First-principles data

TASK on r²SCAN+rVV10 geometries gives γ-InSe (R3m) with 3.12 % of the In atoms substituted by Sn, i.e. 5.3×10²⁰ Sn per cm³ (bulk layered crystal, periodic array of neutral dopants, site beside 3 Se and 1 In (in its layer's upper half, along z), at the undoped r2SCAN+rVV10 lattice, site symmetry m, no spin-orbit coupling) (remark: not checked against measurements; another form is close in energy, and other methods may prefer it) a mag. moment/dopant of 1 μB, a site-projected magnetic moment of Sn of 0.12 μB and a magnetization on the sites adjacent to Sn of 0.31 μB.
HSE06-D3(BJ)//r²SCAN+rVV10 with a ωB97M-V cluster correction gives the etch step (*O)SiF3 + HF(g) + NH3(g) → *OH + NH3(g) + SiF4(g) (HF breaking the last Si-O back bond, with NH3 as the proton's relay; once the site has reacted with 2 HF) on α-quartz SiO2(10-10) with a vicinal silanol density of 7.6 nm⁻² (1.31 nm² slab model) (remark: r2SCAN+rVV10 missed its lab check on barriers; a higher saddle may lie on the way; a proton is already shared or passed in the adsorbed state) an Ea (from the adsorbed state) of 1.42 eV.
HISS gives S(C)-V(C) in 4H-SiC (No. 186) (C(h) and C(k) sites, total magnetization 0 μ_B (q = +2) and 1 μ_B (q = +1)) (remark: such values missed their lab check) a classical (Franck-Condon) emission energy for radiative electron capture at charge +2 of 0.98 eV, a vertical optical transition energy for electron ionization at q = +1 of 2.61 eV, a classical (Franck-Condon) emission energy for radiative hole capture at charge +1 of 1.07 eV and a vertical optical transition energy for hole ionization at q = +2 of 2.70 eV.
PBEsol on r²SCAN+rVV10 geometries predicts that a freestanding ZrO2 membrane with (011) faces and 8 cation layers, derived from the polar oIII polymorph (Pca2_1) (polar axis along c, under -1.5% biaxial strain, clean surfaces) (remark: not checked against measurements) has a total energy of the uncleaved crystal at matching strain relative to that of undeformed monoclinic bulk (space group P21/c) of 63.0 meV per cation.
r²SCAN+rVV10 predicts that the reaction Si-N + HCl → Si-Cl + H-N of one molecule with one Si-N bond in amorphous phase of Si2N2O (at one 1.72 Å bond picked for a low transition state, with the attacked Si bonded to 1 O and 3 N, and the leaving N to 3 Si at angles of 87° and 122° to the bond, in the product) (remark: a learned potential made the glass; the attacked bond doesn't fully break) has a leaving-group distance d(Si–N_lg) at the attacked Si of 1.85 Å, a r(Si_attacked–Cl_molecule) of 2.25 Å, an internuclear distance r from the transferred H to the Cl of the attacking molecule of 2.27 Å and a separation between the departing nitrogen and the hydrogen being transferred of 1.03 Å.
DFT-r2SCAN predicts that migration of the indium interstitial in NbB2 (No. 191) has a magnetic moment of In at the transition state of 0 μB, a saddle-point relaxation volume of 31.7 Å3, a nearest indium-boron distance at the transition state of 2.17 Å and a nearest indium-niobium distance at the transition state of 2.55 Å.
HSE06 on r²SCAN+rVV10 geometries predicts that rock-salt CaO with 2 Zn for Ca in 16 formula units (one quasi-random cell, stress-free, space group Fmm2) (remark: not checked against measurements) has a theoretical band-gap energy of 5.27 eV.
HSE06 on r²SCAN geometries gives an O atom (bonded to 4 Zn at 1.93 to 1.95 Å) in In-Ga-Zn oxide (amorphous, 1:3:6 metal atomic ratio) (quenched sample no. 6, free of defects) (remark: such values missed their lab check; a learned potential made the glass) a nuclear quadrupole coupling constant C_Q of ¹⁷O of -1.26 MHz.